| Crystal | Space group | Case | Method | Remark | Result |
|---|---|---|---|---|---|
| AgPtF4 | Fmmm | Rh_Pt center, 1 in 4 | r²SCAN | doubtful: it includes the strain energy of another functional's geometry | substitutional energy -1.25 eV |
| Cu3Au-type Ni3Pt | - | Au_Ni center, 1 in 24 | GGA-PBEsol | - | substitutional energy 0.66 eV |
| Nb4MoS10 | R3m | neutral Nb vacancy (site 3 of 4), 45-atom cell, from the pure elements | r2SCAN+D3(BJ) | - | ΔE_f 5.71 eV |
| AlGaIn4Sb6 | P3m1 | - | HSE | - | calculated largest gap near E_F 0.381 eV; calculated E_LUMO − E_HOMO 0.381 eV |